Calculated properties

Ni₄Al₅ [I4/mmm], (001)-oriented surface, NM calculation / DFT-r2SCAN / specific surface energy 1.40 J/m^2
Hf₆Pd₁₆Al₇ [Fm-3m], (110)-oriented surface / DFT-r2SCAN / specific surface energy 1.70 J/m^2
Sc2TeS2 [Immm], (010) surface / r2SCAN+rVV10 / specific surface energy 0.55 J/m^2
BaPbScTaO₆ [R3m], (11-20)-oriented surface / DFT-r2SCAN / specific surface energy 1.17 J/m^2
ThPaN₂ [P4/mmm], (210)-oriented surface / DFT-r2SCAN / specific surface energy 1.73 J/m^2
MnHf₂O₅ [Cmcm], (001)-oriented surface / DFT-r2SCAN / specific surface energy 1.03 J/m^2
Ba₂TiGeO₆ [Pm-3m], (110)-oriented surface / r2SCAN+rVV10 / specific surface energy 1.44 J/m^2
CuCrO₄ [P-1], (100)-oriented surface / r2SCAN+U+rVV10 / specific surface energy 0.56 J/m^2
La12H(NH)(NH2)3As10 [P1], (001) surface / r2SCAN+D4 (remark: may be polar) / specific surface energy 0.31 J/m^2
Al₂SiO₂N₂ [P4₁22], (110)-oriented surface / DFT-r2SCAN / specific surface energy 1.64 J/m^2
V₂MoRu [Fm-3m], (210)-oriented surface / r2SCAN+rVV10 / specific surface energy 3.69 J/m^2
Sm₂WC₂ [P4₂/mnm], (001)-oriented surface / DFT-r2SCAN / specific surface energy 1.28 J/m^2
Fe₂Cr₄O₁₅ [C2], (11-1)-oriented surface / r2SCAN+U+rVV10 / specific surface energy 0.44 J/m^2
Ti₂TcFe [P4/mmm], (001)-oriented surface / DFT-r2SCAN / specific surface energy 2.32 J/m^2
CdZn(NH₂)F₃ [P2₁], (011)-oriented surface / DFT-r2SCAN / specific surface energy 0.48 J/m^2
Ca₂CdO₃ [C2/m], (10-1)-oriented surface / DFT-r2SCAN / specific surface energy 0.77 J/m^2
Li₃Ga₂N₃ [P3m1], (11-20)-oriented surface / DFT-r2SCAN / specific surface energy 1.38 J/m^2
Ni₄Ga₂AlSi₄P [P-42m], (101)-oriented surface, NM calculation / DFT-r2SCAN / specific surface energy 1.39 J/m^2
WPN [P6₃mc], (10-14)-oriented surface / DFT-r2SCAN (remark: may be polar) / specific surface energy 2.25 J/m^2
AgAuTe₄ [P2/c], (010)-oriented surface / r2SCAN+rVV10 / specific surface energy 0.35 J/m^2
VWC2 [P63/mmc], (10-12) surface / DFT-r2SCAN / specific surface energy 2.86 J/m^2
Mg₄InGa₇Te₁₆ [P-4], (111)-oriented surface / DFT-r2SCAN (remark: may be polar) / specific surface energy 0.40 J/m^2
Ba₂Pt₃Ag₈Cd₆ [R-3m], (01-12)-oriented surface / DFT-r2SCAN / specific surface energy 0.84 J/m^2
LuPtP [P-6m2], (0001) surface / DFT-r2SCAN / specific surface energy 1.69 J/m^2